SCAN run on W₂MoTe₆, sheet finished: calculated minimum direct energy gap = 1.265 eV